Ta₆FeRu [Amm2, orthorhombic], 1 + 1 superlattice
functional: PBEsol
volume: 16.1 Å³/atom

PtAu5 [P4/mmm]
functional: PBEsol
volume: 16.6 Å³/atom

Nb₂SnSiAs₂ [P-4m2, tetragonal], 1 + 1 superlattice
functional: PET-OMat-S (machine-learned potential)
volume: 18.3 Å³/atom

W₃Sn [Pm-3n, cubic]
functional: AM05
volume: 16.3 Å³/atom

TaCuNiPd [Pmm2], 2 + 2 superlattice
functional: PET-OMat-S (machine-learned potential)
volume: 13.8 Å³/atom

InAlNSb [P-4m2, tetragonal]
functional: PBEsol
volume: 19.9 Å³/atom

HfPtCo₂Ni₂ [Imm2, orthorhombic], 1 + 1 superlattice
functional: PBEsol
volume: 12.4 Å³/atom

Nb₂Mo₂C₃ [R-3m, rhombohedral], 2 + 2 superlattice
functional: r2SCAN
volume: 12.0 Å³/atom

Ba₂Mg₄CoPt [C2/m, monoclinic], 2 + 2 superlattice
functional: MACE-MPA-0 (machine-learned potential)
volume: 26.9 Å³/atom

Nb₂Fe [I4/mcm, tetragonal]
functional: SevenNet-l3i5 (machine-learned potential)
volume: 16.0 Å³/atom

MoWPt4 [Pmmm], 1 + 1 superlattice
functional: EAM (force field)
volume: 15.7 Å³/atom

MnRuAs4 [P2/m]
functional: PET-OMat-S (machine-learned potential)
volume: 16.5 Å³/atom